We ran r2SCAN+U on FeF4 [Fdd2] and found that its elastic shear modulus is 19 GPa and its Young's modulus E is 48 GPa.
When CeBiNTe2 [P4/nmm] is calculated with DFT-r2SCAN, the elastic shear modulus is 15 GPa and the Young's modulus E is 41 GPa.
When CuBe2 [Fd-3m] is calculated with r2SCAN+rVV10, the elastic shear modulus is 143 GPa and the Young's modulus E is 324 GPa.
We ran DFT-r2SCAN on Li6BeO4 [P63mc] and found that its elastic shear modulus is 66 GPa and its Young's modulus E is 161 GPa.
We ran DFT-r2SCAN on Li13Cr3Mn2Si10HF10 [P4mm] and found that its elastic shear modulus is 67 GPa and its Young's modulus E is 162 GPa.
We ran r2SCAN+rVV10 on TaPd2 [Immm] and found that its elastic shear modulus is 82 GPa and its Young's modulus E is 221 GPa.
When GaIrSe3 [Pnma] is calculated with r2SCAN+rVV10, the elastic shear modulus is 20 GPa and the Young's modulus E is 52 GPa.
In the lab, Bi2O3 (β (tetragonal)) shows a Young's modulus of 90 GPa (490 nm film on fused quartz, (021) oriented, nanoindentation). We ran DFT-PBEsol on Bi2O3 [P-421c] and found that its elastic shear modulus is 29 GPa and its Young's modulus E is 65 GPa.